[GAM] Sr3CoC3N3 (P63/m) (remark: doubtful: it includes the strain energy of another functional's geometry): ΔHf = -0.3 eV/atom
[r²SCAN+SOC] Nb5AlSn2 (I4/mcm) (remark: doubtful: it includes the strain energy of another functional's geometry): ΔHf = -0.3 eV/atom
[DFT (PBEsol)] V2Fe5Pt (C222) (remark: doubtful): ΔHf = -0.1 eV/atom
[r²SCAN+rVV10] Y4RhNi (C2/c): ΔHf = -0.4 eV/atom
[DFT-LDA] AgAsSe (Pnma) (remark: doubtful: it includes the strain energy of another functional's geometry): ΔHf = 0.1 eV/atom
[DFT (PBEsol)] HfAuZn4 (P6/mmm): ΔHf = -0.2 eV/atom
[hybrid DFT (HSE06)] BaSrHf2O6 (Pm): ΔHf = -3.3 eV/atom
[hybrid DFT (HSE06)] SrYAuSe3 (Cmcm): ΔHf = -1.7 eV/atom
[MS-B86bl] Mg3La3Au2In (P-62m) (remark: doubtful: it includes the strain energy of another functional's geometry): ΔHf = -0.6 eV/atom
[SOGGA11] ordered BeSi0.5Ge0.5P0.5Sb0.5As (P1) (remark: doubtful: it includes the strain energy of another functional's geometry): ΔHf = -0.2 eV/atom
[optB88-vdW] HgZn4Se2S2Te (Pm) (remark: doubtful: it includes the strain energy of another functional's geometry): ΔHf = -0.6 eV/atom
[DFT (PBEsol)] Y2Pt4InAl (P-3m1): ΔHf = -1.0 eV/atom